[PBEsol on HSE06 geometries] silicon (Si), interstitial Rh, charge 0, spin 1/2, about C2v symmetry, nucleus: Si with 4 Si at 2.36 Å, 6.05 Å from the atom with the most spin, mean of 4 alike (remark: not a gapped ground state in this method; sensitive to the k-mesh): atomic spin population (Voronoi partitioning) = 0.006 electrons
[HSE06] 4H-silicon carbide, missing C atom neighboring an Al substitutional on Si, 4H polytype, charge -2, spin 1/2, on the hexagonal site of Si and the quasi-cubic site of C, about Cs symmetry, nucleus: Si with 3 C at 1.90 to 1.94 Å, with the most spin, mean of 2 alike: atomic spin population (Voronoi partitioning) = 0.244 electrons, s-orbital spin population in the atom's PAW sphere = 0.038 electrons, p-orbital spin population in the atom's PAW sphere = 0.088 electrons, atomic d spin population ρ_d (PAW sphere) = 0.004 electrons
[DD-PBE0 on HSE06 geometries] β-Si3N4 (P63/m), Hf on Si's site, charge -1, spin 1/2, about Cs symmetry, nucleus: Si with 4 N at 1.65 to 1.75 Å, 3.06 Å from the atom with the most spin, mean of 2 alike: atomic spin population (Voronoi partitioning) = 0.015 electrons
[PBEsol on HSE06 geometries] monoclinic hafnium oxide, Y substitutional on Hf, charge +1, spin 1, about C1 symmetry, nucleus: Hf with 7 O at 2.04 to 2.18 Å, 3.82 Å from the atom with the most spin (remark: a lower, rearranged state exists): atomic spin population (Voronoi partitioning) = -0.015 electrons
[HSE06] zinc blende Si₀.₅Ge₀.₅, native Ge interstitial, an ordered alloy, charge +1, spin 1/2, about Cs symmetry, nucleus: Si with 4 Ge at 2.42 to 2.44 Å, 2.84 Å from the atom with the most spin (remark: this charge is never the stable one): atomic spin population (Voronoi partitioning) = 0.011 electrons, s-orbital spin population in the atom's PAW sphere = 0.006 electrons, p-orbital spin population in the atom's PAW sphere = -0.002 electrons, atomic d spin population ρ_d (PAW sphere) = 0.002 electrons
[HSE06] sinoite (disilicon dinitride oxide), C substitutional on N, charge 0, spin 1/2, about C1 symmetry, nucleus: Si with 1 O at 1.62 Å and 3 N at 1.71 to 1.73 Å, 4.42 Å from the atom with the most spin: atomic spin population (Voronoi partitioning) = 0.002 electrons, s-orbital spin population in the atom's PAW sphere = 0.001 electrons, p-orbital spin population in the atom's PAW sphere = 0.001 electrons
[DD-PBE0 on HSE06 geometries] alpha-quartz silica (P3₂21), F substitutional on O neighboring an As substitutional on Si, charge +1, spin 1/2, about C1 symmetry, nucleus: Si with 4 O at 1.59 to 1.67 Å, 3.02 Å from the atom with the most spin (remark: this charge is never the stable one): atomic spin population (Voronoi partitioning) = 0.000 electrons
[PBEsol on HSE06 geometries] hafnon (hafnium silicate), oxygen divacancy, charge -3, spin 1/2, about C1 symmetry, nucleus: Hf with 6 O at 2.19 to 2.68 Å and 1 Hf at 3.06 Å, with the most spin: atomic spin population (Voronoi partitioning) = 0.400 electrons